compound	space group	functional	energy of mixing from SrO and CaO in the Fm-3m structure [meV/atom]
SrCa3O4	Pm-3m	rigid-ion Morse (force field)	45.14